r²SCAN with HSE06 band edges predicts that Al on Sn's site in SrSnF6 (Fm-3m) (in the growth that favours it most) (remark: further charges may be stable) has a charge-state 0 formation energy (EF at the VB maximum) of 0.93 eV.
r2SCAN meta-GGA predicts that TiTaMn2Ir2Al2 (P-4m2) has a tantalum electric field gradient (EFG) asymmetry parameter of 0.65.
HSE06 hybrid DFT gives a H vacancy (V_H) in lead hydroxyiodide (Pb(OH)I) (No. 62) an E(-/+) - E_VBM of 0.65 eV and an E_CBM - E(-/+) of 3.04 eV.
r2SCAN meta-GGA predicts that Pu2N2Se (P-3m1) has an average Bader volume of Pu of 17.7 Å3, an average Bader volume of N of 13.2 Å3 and an average Bader volume of Se of 27.1 Å3.
r²SCAN with HSE06 band edges predicts that a F dopant on an O site (F_O) in magnesium orthosilicate (Mg2SiO4) (No. 36) (Wyckoff position 4a at (0, 0.45, 0.98), chemical potentials most favourable to the defect) has a defect formation energy E^f for a mid-gap Fermi level of 0.40 eV.
r²SCAN + spin-orbit coupling gives GaNi6Ge (No. 123) a MAE density of 0.018 MJ/m³ and an E_MCA of 0.0016 meV per magnetic atom.
r²SCAN + spin-orbit coupling predicts that Ga5Mn2Ta (No. 139) has a MAE density of 0.27 MJ/m³, an E_MCA of 0.099 meV per magnetic atom, an anisotropy field Ba of 1.1 T, a dimensionless magnetic hardness (κ) of 0.97 and an upper bound on (BH)_max of 72 kJ/m³.
r²SCAN + spin-orbit coupling gives VTiSe2I2 (No. 44) a V orbital moment for magnetization along the a axis of 0.005 μB.
r²SCAN+rVV10 gives I41md TaAs(001) on P4/nmm TmOI(001) a shortest film–substrate distance of 3.66 Å and an interfacial dipole of 0.12 eV.
r2SCAN meta-GGA predicts that Ga2IrSr (No. 166) has an EFG Vzz (Ir) of 13.3 ×10²¹ V/m² and an iridium electric field gradient (EFG) asymmetry parameter of 0.00.
r2SCAN meta-GGA gives Ga deposited on Cd2SeTe(001) a γ_int of 0.35 J/m².
r2SCAN meta-GGA gives Al4CON2 (No. 121) (remark: signs depend on the cell's orientation) an electronic term of the EO tensor element r41 of 0.09 pm/V and an electronic term of the EO tensor element r63 of 0.09 pm/V.